GeSSe (P3m1), 2D sheet, 3 ML
functional: PBE+D3(BJ)
average nearest-neighbor distance: 2.478 Å
thickness t measured between outermost atomic centres: 14.61 Å
average layer-to-layer distance: 5.847 Å

lanthanum yttrium oxide (LaYO₃) (C2/m), (0 0 1) surface, 11.4 Å slab
functional: HSE06
calculated minimum direct band gap: 4.774 eV

IrPtO4 (Cmmm)
functional: PBE
lattice parameter along the a axis: 6.435 Å
length of lattice vector b: 6.467 Å
c-axis length: 3.206 Å
density: 11.23 g/cm^3
average nearest-neighbor distance: 1.990 Å
average bond length from Ir to its 6 closest atoms: 2.000 Å

fluorite-type strontium fluoride, (1 1 0) surface, 6.0 Å slab
functional: PBEsol
calculated band gap: 5.37 eV

calcium zirconium sulfide (CaZrS₃) (Pnma), As-for-S substitution (AsS) (next to 2 Zr), 1-in-24 replacement
functional: MACE-MPA-0 (machine-learned potential)
substitution energy: 2.07 eV

wurtzite aluminum nitride, (112̄0) surface, 7.8 Å slab
functional: PBE
IP: 5.66 eV
experimental value: AlN (P63mc): ionisation energy = 9.5 eV (air-exposed epitaxial film, unchanged after sputter and anneal, synchrotron ARUPS)

InGa₂AsP₂ (Cc)
functional: r²SCAN+rVV10
formation energy per atom: -0.43 eV/atom

AlCu (R3̄m), (101̄0) surface, 5.6 Å slab
functional: revPBE
electronic density of states near the Fermi level (within about 0.2 eV): 0.372 states/eV per atom

beta-gallium selenide, 2D sheet, 2 ML
functional: PBE+D3(BJ)
cleaving energy: 0.30 J/m²

Al3P2As (P3m1), neutral As-on-Al antisite (next to 1 As and 3 P), under -1.2% of biaxial strain in the (0001) plane ({111} on the underlying cubic axes), 24-atom cell, from the pure elements
functional: PET-OMat-S (machine-learned potential)
ΔE_f: 2.44 eV

ordered Hf₀.₅Ti₀.₅O₂ (C2/m), (1 0 0) surface, 10.3 Å slab
functional: r²SCAN+rVV10
IP: 6.23 eV

GaAlNAs (P3m1), (112̄0) surface, 3.6 Å slab
functional: PBEsol
remark: doubtful: it includes the strain energy of another functional's geometry
surface formation energy: 0.25 J/m²